{"compound": "Sr2ZnTaO6", "space_group": "C2/m, monoclinic", "method": "r²SCAN", "DOS(E_F) (with SOC) [per eV per atom]": 0.36}